DFT results

Si-Ge bond breaking by F⁻(aq) in SiGe modeled as a Si(GeH₃)₂F-GeH₃ cluster, microsolvated by 3 extra waters, 1 mol/L etchant, associative route | PBE0-D3(BJ)/SMD//B3LYP-D4 (remark: this method missed its lab check; ωB97M-V's barriers for Ge and SiGe are far above those from measured etch rates) | largest free energy barrier at 25 °C measured from the reactants or any preceding minimum: 62.7 kJ/mol | per-bond log10 TST rate (rate in s⁻¹) for 1 M etchant at T = 25 °C: 1.8
aqueous cleavage of the Si-H bond of Si(SiH3)(PH2)(OH)-H (a cluster model of silicon with phosphorus) by water, +3 explicit H2O, pure H2O, associative | DLPNO-CCSD(T)/CBS//B3LYP-D4 plus ωB97M-V/SMD solvation (remark: this method missed its lab check) | largest free energy barrier at 25 °C measured from the reactants or any preceding minimum: 110.7 kJ/mol | log10(k_Eyring/s⁻¹) per bond at 25 °C in pure water: -6.6